Calculated properties

A neutral Pb vacancy defect in Zr2PbC (space group P6_3/mmc, hexagonal) (relative to the pure elements, supercell of 32 atoms) was studied in BEEF-vdW (remark: doubtful: it includes the strain energy of another functional's geometry), where its energy of formation equals 1.73 eV. A neutral Mo vacancy defect (next to 5 Ge and 5 Si) in Mo3Ge4Si2 (space group C2/m, monoclinic) (relative to the pure elements, supercell of 27 atoms) was studied in PET-MAD-S 1.6 (machine-learned potential), where its energy of formation equals 3.41 eV. A neutral Sb vacancy (site 4 of 4) in Sb2STe2 (space group Cm) (30-atom cell, from the pure elements) was studied in PET-OMAD-S+D3(BJ) (machine-learned potential), where its energy of formation equals 1.18 eV. A neutral S vacancy (site 5 of 7) in Mg3Pb5S7Se (space group Cm) (48-atom cell, from the pure elements) was studied in GGA-PBEsol, where its energy of formation equals 3.55 eV. Within HSE06 hybrid DFT, a neutral Ni vacancy defect in Ca2Ni2Zn (space group Immm, orthorhombic) (relative to the pure elements, supercell of 40 atoms) (remark: doubtful: it includes the strain energy of another functional's geometry) is found to have an energy of formation of 0.85 eV. A neutral native Si interstitial in silicon ditelluride (space group C2/c, monoclinic) (supercell size: 36 atoms, chemical potential limit: Te-rich) was studied in rVV10, where its energy of formation equals 1.28 eV. Within MACE-MPA-0 (machine-learned potential), a neutral Sn vacancy defect (site 1 of 2) in Pd12AuSn3 (space group P4/mmm, tetragonal) (relative to the pure elements, supercell of 32 atoms) is found to have an energy of formation of 3.37 eV. A neutral In vacancy defect in CoPdAu2In (space group P3m1, trigonal) (relative to the pure elements, supercell of 30 atoms) was studied in HSE06 hybrid DFT (remark: doubtful: it includes the strain energy of another functional's geometry), where its energy of formation equals 2.13 eV. Within PET-OMAD-S (machine-learned potential), the neutral H interstitial in D019 Mg3Y (supercell size: 24 atoms, chemical potential limit: Y-rich) is found to have an energy of formation of -0.54 eV. Within r2SCAN meta-GGA, a neutral Ir-on-Pt antisite (site 2 of 2) in La8IrPt5 (space group I-4) (28-atom cell, from the pure elements) is found to have an energy of formation of 0.71 eV. Within GGA-PBEsol, a neutral Te vacancy defect (site 1 of 4) in Cd4ZnSeTe4 (space group Cm, monoclinic) (relative to the pure elements, supercell of 30 atoms) is found to have an energy of formation of 2.45 eV. Within GGA-PBEsol, the neutral He interstitial in Na3MoO3F3 (space group R3, rhombohedral) (relative to the pure elements, supercell of 30 atoms) is found to have an energy of formation of 0.39 eV.